Calculated properties

[r2SCAN+rVV10] CaInSn2Te4 in P2/m: elastic constant (C44) = 31.4 GPa, elastic constant (C55) = 31.7 GPa, elastic constant (C66) = 20.5 GPa, elastic constant (C15) = -11.4 GPa, elastic constant (C25) = 13.5 GPa, elastic constant (C35) = 0.8 GPa
[DFT (r2SCAN)] Ce3NpO8 in R-3m: hole mass (in the ab plane) = 5.9 m_e